## non-crystalline In-Zn oxide of metal composition In:Zn = 1:5, Zn atom (bonded to 5 O at 1.99 to 2.16 Å), quenched structure 5, no defects
r2SCAN results
remark: such values missed their lab check; a learned potential made the glass; the sign means little, as η is near 1
⁶⁷Zn quadrupolar coupling constant C_Q: 11.3 MHz
asymmetry parameter η of the electric field gradient tensor: 0.98

## amorphous multicomponent oxide with In, Ga and Zn cations in a mole ratio of 2:1:3, Zn atom (bonded to 4 O; 2.34 Å from the defect) at interstitial H (charge +1; as a hydroxyl; nearest metals Zn at 2.3 Å, Ga at 2.5 Å, Ga at 2.6 Å, In at 2.6 Å and In at 2.9 Å)
r2SCAN results
remark: such values missed their lab check; a learned potential made the glass
⁶⁷Zn quadrupolar coupling constant C_Q: 21.4 MHz
asymmetry parameter η of the electric field gradient tensor: 0.85

## non-crystalline Ga-Zn oxide of metal composition Ga:Zn = 1:2, Zn atom (bonded to 4 O; 2.95 Å from the defect) at an O vacancy (charge +2; the missing O was bonded to 1 Ga and 2 Zn; nearest metals Zn at 2.1 Å, Zn at 2.1 Å, Ga at 2.5 Å, Zn at 2.9 Å and Zn at 3.3 Å)
HSE06 on r²SCAN geometries results
remark: such values missed their lab check; a learned potential made the glass; includes a lasting rearrangement of the glass
⁶⁷Zn quadrupolar coupling constant C_Q: 20.9 MHz

## amorphous In-Zn oxide (In:Zn = 1:2), Zn atom (bonded to 4 O; 2.66 Å from the defect) at an O vacancy holding two H (charge 0; as two H on metals; the missing O was bonded to 1 In and 3 Zn; nearest metals Zn at 1.9 Å, Zn at 2.0 Å, In at 2.1 Å, Zn at 2.7 Å and Zn at 2.9 Å)
r2SCAN results
remark: such values missed their lab check; a learned potential made the glass; the sign means little, as η is near 1
⁶⁷Zn quadrupolar coupling constant C_Q: -32.9 MHz
asymmetry parameter η of the electric field gradient tensor: 0.98